Computed values

Crystal	System	Theory	Remark	Result
EtCpH* → EtCp* + H* on the Ni(111) surface	EtCpH: 1-ethylcyclopentadiene	rev-vdW-DF2	not checked against measurements	ΔrE for separately adsorbed species -0.65 eV
β-Si3N4(0001) with 6.0 OH and 6.0 NH per nm²	reaction O-H* + HfCl4 → O-HfCl3* + HCl at a full inhibitor layer of bis(dimethylamino)dimethylsilane (bound by SiMe2(NMe2)2 + H* → SiC4H12N* + C2H7N; 2.0 per nm²), less one molecule per cell,, 1.50 nm² cell	HSE06-D3(BJ)//r2SCAN+rVV10	not checked against measurements; the slab has a lower form	ΔE_rxn (separated reactants → separated products) -0.41 eV
uncovered Mo(110) surface	reaction MoCl3* → MoCl2* + Cl* (further dissociation; following MoCl5 → MoCl4* + Cl* and then MoCl4* → MoCl3* + Cl*; the grafted Mo is bonded to three Mo of the surface), surface supercell of 1.12 nm²	r2SCAN+rVV10	not checked against measurements	energy of reaction -0.56 eV; reaction energy to the product, at the best site found -0.89 eV
elementary step SiCl2N(CH3)2* + * → N(CH3)2* + SiCl2* on tetragonal WSi2(112) with Si termination	-	RPBE//rev-vdW-DF2	not checked against measurements	ΔrE for separately adsorbed species -0.22 eV
surface reaction (CH3)3CNH_ads → (CH3)3CN_ads + H_ads on single-crystal W(110)	-	optB88-vdW//rev-vdW-DF2	not checked against measurements	ΔrE for separately adsorbed species -1.21 eV
CNC(CH3)NC* → CH3CNC* + CN* on Ru(10-15)	-	optB88-vdW//rev-vdW-DF2	not checked against measurements	ΔrE for separately adsorbed species -0.61 eV
amorphous TiO2 with 4.1 OH per nm²	reaction O-H* + Ru(EtCp)2 → O-Ru(EtCp)* + EtCpH (Ru(EtCp)2 = bis(ethylcyclopentadienyl)ruthenium), 1.46 nm² cell	HSE06-D3(BJ)//r2SCAN+rVV10	not checked against measurements; one patch of a glass that a learned potential made	ΔE_rxn (separated reactants → adsorbed products) -0.25 eV; ΔE_rxn (separated reactants → separated products) 1.22 eV; ΔE_des (gaseous product) 1.47 eV
the reaction SiI3* → SiI2* + I* on Cu(111)	-	rev-vdW-DF2	not checked against measurements	ΔrE for separately adsorbed species -0.37 eV
CH3O(ads) → CH3(ads) + O(ads) on NiAl(110) with mixed Al/Ni termination	-	optB88-vdW//rev-vdW-DF2	not checked against measurements	ΔrE for separately adsorbed species -0.22 eV
elementary step Al(CH3CH(CH2)CH3)I* → I* + Al(CH3CH(CH2)CH3)* on the Al/Sc termination of Al3Sc(111)	-	optB88-vdW//rev-vdW-DF2	this method puts whole depositions too far uphill	ΔrE for separately adsorbed species -0.06 eV
normal-density SiO2 continuous random network generated by bond switching	reaction Si-O + NH3 → Si-NH2 + H-O of one molecule with one Si-O bond, attack on the Si of an SiO4 unit at one 1.63 Å bond chosen for a low saddle point, leaving O shared by 2 Si with a bridging angle of 131°	r2SCAN+rVV10	this method missed its lab check on reaction energies; the glass is a bond-switching model	ΔE_rxn (vs. free molecule + empty glass, negative = favourable) -0.12 eV
the reaction MoF5* + SiCl3* → MoF4* + SiCl3F* on Si-terminated tetragonal MoSi2(112)	-	RPBE//rev-vdW-DF2	this method puts whole depositions too far uphill	ΔrE for separately adsorbed species 0.08 eV
reaction CH3C(O)CHC(CH2)O* + O* → CH2C(O)CHC(CH2)O* + OH* on the Pt(111) surface	-	optB88-vdW//rev-vdW-DF2	not checked against measurements	ΔrE for separately adsorbed species 0.00 eV
the reaction HBr* + O* → OH* + Br* on Mo/N-terminated β-Mo2N(001)	-	optB88-vdW//rev-vdW-DF2	not checked against measurements	ΔrE for separately adsorbed species -1.83 eV
surface reaction BH2_ads → BH_ads + H_ads on single-crystal Ir(111)	-	rev-vdW-DF2	not checked against measurements	ΔrE for separately adsorbed species -0.43 eV
TiN(100) (clean surface)	reaction MoF6 → MoF5* + F* at a full inhibitor layer of 3-hexyne (bound by hexyne → C6H9* + ½ H2; 2.8 per nm²), less one molecule per cell,, supercell area of 1.78 nm²	rev-vdW-DF2//r2SCAN+rVV10	not checked against measurements; its electronic state is in doubt	ΔE_rxn (separated reactants → adsorbed products) -5.40 eV
surface decomposition of SiCl2F2* to SiCl2F* + F* on the Si termination of NbSi2(10-12)	-	RPBE//rev-vdW-DF2	not checked against measurements	ΔrE for separately adsorbed species 0.04 eV
hydroxylated monoclinic HfO2(-111) surface with 2.3 terminal and 2.3 bridging OH groups per nm²	reaction O-H* + SiMe3(NMe2) → O-SiMe3* + HNMe2 (SiMe3(NMe2) = (dimethylamino)trimethylsilane), supercell area of 1.31 nm²	optB88-vdW//r2SCAN+rVV10	not checked against measurements; the reference surface relaxed to a lower form	ΔE_rxn (separated reactants → adsorbed products) -1.50 eV; ΔE_rxn (separated reactants → separated products) -1.09 eV; ΔE_des (gaseous product) 0.41 eV
NiCl* + * → Ni* + Cl* on Si-terminated NiSi2(111), with * a surface site	-	r2SCAN+rVV10//rev-vdW-DF2	this method puts whole depositions too far uphill	ΔrE for separately adsorbed species -0.27 eV
AlF3/α-AlF3(01-12) with one AlF3 unit added	ligand transfer F* + SiCl4 → Cl* + SiFCl3, which hands Cl to the added Al atom (originally bonded to 5 F; already with 2 Cl in place of as many F), cell area 1.92 nm²	HSE06-D3(BJ)//r2SCAN+rVV10	not checked against measurements; other bonds change too	reaction energy from the separated reactants to the adsorbed products, before desorption -0.69 eV
H-covered Ge(110)	reaction H* + H* → H2(g) (recombinative desorption) at two top atoms that surface each other across a trough (Ge-H and Ge-H), 1.36 nm² cell	rev-vdW-DF2//r2SCAN+rVV10	not checked against measurements	reaction energy to the separated products 1.40 eV; reaction energy ΔE before by-product desorption, products adsorbed 1.37 eV; desorption energy of the volatile product 0.03 eV
amorphous SiOCN with 11 at.% H (Si40O40N18C10H14 model)	reaction Si-O + HF → Si-F + H-O of one molecule with one Si-O bond, site selected as typical, Si–O distance 1.62 Å, first shell of 3 O and 1 N for the attacked Si and 2 Si for the leaving O, Si–O–Si = 120°	PBE0-D3(BJ) on r2SCAN+rVV10 geometries	the same calculation in r2SCAN+rVV10 missed its lab check on reaction energies; the glass is a bond-switching model; the attacked bond doesn't fully break	ΔE_rxn (vs. free molecule + empty glass, negative = favourable) 0.64 eV
amorphous Si2N2O	reaction Si-O + HCl → Si-Cl + H-O of one molecule with one Si-O bond, at one 1.63 Å bond picked for a low transition state and for a low product, with the attacked Si bonded to 3 O and 1 N, and the leaving O to 2 Si at an angle of 120° to the bond	PBE0-D3(BJ) on r2SCAN+rVV10 geometries	the same calculation in r2SCAN+rVV10 missed its lab check on reaction energies; a learned potential made the glass; the attacked bond doesn't fully break	ΔE_rxn (vs. free molecule + empty glass, negative = favourable) -0.40 eV
the reaction Si2H6* + Br* → SiH3SiH2* + HBr* on Si-terminated TaSi2(10-12)	-	rev-vdW-DF2	not checked against measurements; an adsorbate has partly split	ΔrE for separately adsorbed species 1.09 eV
Ta(NH2)I3* → Ta(NH2)I2* + I* on the N-terminated ε-TaN(10-11) surface	-	RPBE//rev-vdW-DF2	this method puts whole depositions too far uphill	ΔrE for separately adsorbed species -0.78 eV
a-Al2O3 (7.2 OH/nm²)	reaction O-[C4H12NSi]* + AlMe3 → O-AlMe2* + [C4H12NSi]Me (AlMe3 = trimethylaluminium) at a full inhibitor layer of bis(dimethylamino)dimethylsilane (bound by SiMe2(NMe2)2 + H* → SiC4H12N* + C2H7N; 1.8 per nm²), supercell area of 1.11 nm²	ωB97M-V//r2SCAN+rVV10	not checked against measurements; one patch of a glass that a learned potential made; the slab has a lower form	ΔE_rxn (separated reactants → adsorbed products) -0.69 eV; ΔE_rxn (separated reactants → separated products) 0.00 eV
H-covered Si0.75Ge0.25(001)-(2×1) under −1.0% epitaxial strain, commensurate with Si	reaction H* + H* → H2(g) (recombinative desorption) at the two atoms of one dimer (Si-H and Ge-H), surface supercell of 2.36 nm²	ωB97M-V//r2SCAN+rVV10	not checked against measurements; one random arrangement of the alloy; other bonds change too; the surface rearranged as it relaxed	reaction energy to the separated products 1.96 eV; reaction energy ΔE before by-product desorption, products adsorbed 1.87 eV; desorption energy of the volatile product 0.09 eV
the reaction OSiO* → SiO* + O* on Al-terminated RuAl(100)	-	optB88-vdW//rev-vdW-DF2	not checked against measurements	ΔrE for separately adsorbed species 0.96 eV
hydrogenated amorphous silicon nitride (SiN:H) with 20% H (modelled as Si44N62H26)	reaction Si-H + NH3 → Si-NH2 + H2 of one molecule with one Si-H bond, at one 1.48 Å bond picked for a low transition state, with the attacked Si bonded to H at 1.48, N at 1.72, N at 1.73 and N at 1.75 Å, and the leaving H to 1 Si	r2SCAN+rVV10	this method missed its lab check on reaction energies; the glass is a bond-switching model	reaction energy (relative to the gas-phase molecule and pristine glass, by-product in the gas phase, negative if exothermic) -0.77 eV
CH3C(CH2)NCCHN(ads) → CH3C(CH)NCCHN(ads) + H(ads) on CoSi(100) with mixed Co/Si termination	-	r2SCAN+rVV10//rev-vdW-DF2	not checked against measurements; the slab's lower magnetic state isn't used	ΔrE for separately adsorbed species 0.60 eV
the reaction CHCHCHCH* → CHCHCHC* + H* on Si-terminated C54-TiSi2(111)	-	optB88-vdW//rev-vdW-DF2	not checked against measurements; the surface itself rearranges	ΔrE for separately adsorbed species 0.13 eV
SiH_ads → H_ads + Si_ads step on the Si-terminated CoSi2(111) surface	-	RPBE//rev-vdW-DF2	not checked against measurements	ΔrE for separately adsorbed species 0.15 eV